a-In-Zn-O (cation ratio In:Zn = 1:3), O atom (of those within 4 Å) whose 1s level changes most at an O vacancy holding one H (charge +1)
functional: LAK on r2SCAN geometries
remark: such values missed their lab check; a learned potential made the glass; some sites aren't minima in HSE06; some sites include a lasting rearrangement of the glass
average magnitude of C_Q = e²qQ/h for ¹⁷O across 12 sites: 3.10 MHz
smallest absolute ¹⁷O NQCC (C_Q) of 12 oxygen sites: 1.15 MHz
largest absolute ¹⁷O quadrupole coupling constant C_Q among 12 sites: 4.79 MHz
SD (1σ) of abs(C_Q) for ¹⁷O over 12 sites: 1.02 MHz

regular Si-Si bond near the Si4O5N2/Si(001) interface, 1.0 Å into the Si from interface 1, total charge 0, reaction: Si-Si + H2 → Si-H + H-Si
functional: r2SCAN+rVV10
remark: one path at one site in one model; not checked against measurements
formation energy of the initial state from the neutral site and gas-phase H2: -0.13 eV
apparent reaction barrier measured from the isolated neutral site and gaseous H2: 1.99 eV
final-state energy, EFS, with the bare neutral site and H2 in the gas phase as the energy zero: 0.35 eV

amorphous InGaZnO_x (In/Ga/Zn molar ratio 5/1/6), O atom (bonded to 2 In and 2 Zn at 2.02 to 2.36 Å), sample 4, generated by quenching, no defect introduced
functional: LAK on r2SCAN geometries
remark: such values missed their lab check; a learned potential made the glass; the sign means little, as η is near 1
¹⁷O quadrupolar coupling constant C_Q: -2.35 MHz

Si(nPr)(OMe)3 adsorbed on W(110), with half a layer of O in threefold hollows (2×1), molecular adsorption, coverage 0.59 nm⁻²
functional: vdW-DF2
remark: not checked against measurements
Ead (negative values indicate attraction to the surface): -1.07 eV

(-111)-oriented monoclinic HfO2 after surface hydroxylation (2.3 × 10¹⁴ terminal and 2.3 × 10¹⁴ bridging OH groups/cm²), Cl atom (bonded to Cl, and to Hf of the surface) of intact adsorbed Cl2, 0.76 nm⁻² coverage
functional: r2SCAN ΔSCF on r2SCAN+rVV10 geometries
remark: its lab check passed, but had no case like this; less sure, as electrons probably drifted into a level that the hole pulls down
binding energy Eb of the chlorine 2p3/2 level with respect to the vacuum level of the surface without adsorbates (calibrated to one measured line): 205.57 eV

isolated Co adatom on Ta(110) with 25% In in the top layer
functional: transition-state theory on RPBE with r2SCAN+rVV10's prefactor
remark: not checked against measurements; functionals disagree on its spin; the added element's arrangement is assumed
hopping rate per path in the easiest direction at 25 °C: 1.2e-09 s⁻¹
hopping rate per path in the easiest direction at 100 °C: 2.5e-05 s⁻¹
hopping rate per path in the easiest direction at 250 °C: 2.1 s⁻¹
hopping rate per path in the easiest direction at 400 °C: 1100 s⁻¹

neutral Ne atom interacting with a neutral Ti atom in vacuum, most stable electronic state found, E = 0 for the dissociated atoms
functional: scalar-relativistic PBE0
remark: not checked against measurements
interatomic potential energy U(r) at r = 0.4 Å: 983.2 eV
interatomic potential energy U(r) at r = 0.45 Å: 712.8 eV
interatomic potential energy U(r) at r = 0.5 Å: 515.2 eV
interatomic potential energy U(r) at r = 0.6 Å: 280.8 eV
interatomic potential energy U(r) at r = 0.7 Å: 164.9 eV
interatomic potential energy U(r) at r = 0.8 Å: 103.6 eV

Si at the Σ5 (210)[001] symmetric tilt grain boundary in bcc Mo, one solute atom per 0.89 nm²
functional: DFT-PBEsol
remark: only its sign in r2SCAN was checked against measurements
effect of solute on work of separation, per solute atom, Rice-Wang (positive = cohesion-enhancing, negative = embrittling), without solute rearrangement to other surface sites: -0.32 eV